{"formula": "ScIn3Br6", "sg": "R-3", "case": "gap: HSE06, wavelength: 589, thickness: 500", "xc": "an independent-particle absorption spectrum (r2SCAN, shifted to HSE06's gap)", "Abbe number": 9.4}
{"formula": "Li2SeCl6", "sg": "#1", "case": "gap: HSE06, wavelength: 589, thickness: 500", "xc": "an independent-particle absorption spectrum (r2SCAN+rVV10, shifted to HSE06's gap)", "Abbe number": 10.7}
{"formula": "ZrTiO4", "sg": "#141", "xc": "r2SCAN with independent particles and HSE06's gap", "Abbe number": 33.5}
{"formula": "LaSbO3", "sg": "#107", "xc": "an independent-particle absorption spectrum (r2SCAN, shifted to G0W0's gap)", "remark": "on G0W0's gap", "Abbe number": 22.1, "absorption coefficient at 315 nm [per μm]": 2.90, "birefringence Δn at 315 nm": 0.155, "optical constant n at 315 nm": 2.43}
{"formula": "SbBO3", "sg": "#4", "case": "gap: HSE06, wavelength: 589, thickness: 500", "xc": "an independent-particle absorption spectrum (r2SCAN, shifted to HSE06's gap)", "Abbe number": 26.0}
{"formula": "LiGeCl3", "sg": "#148", "case": "gap: HSE06, wavelength: 589, thickness: 500", "xc": "an independent-particle absorption spectrum (r2SCAN, shifted to HSE06's gap)", "Abbe number": 26.5}
{"formula": "CrVO4-type InPO4", "sg": "Cmcm", "xc": "an independent-particle absorption spectrum (r2SCAN, shifted to G0W0's gap)", "Abbe number": 81.1, "polarization-dependent absorption edge shift [eV]": 0.60, "maximum theoretical power conversion efficiency (PCE) of a solar absorber layer 500 nm thick [%]": 0.0, "absorption coefficient at 315 nm [per μm]": 0.00, "birefringence Δn at 315 nm": 0.047, "optical constant n at 315 nm": 1.71, "measured": "refractive index 1.623 (orthorhombic, greatest principal value)"}
{"formula": "CsGaO2", "sg": "#122", "case": "gap: HSE06, wavelength: 589, thickness: 500", "xc": "an independent-particle absorption spectrum (r2SCAN, shifted to HSE06's gap)", "Abbe number": 41.9}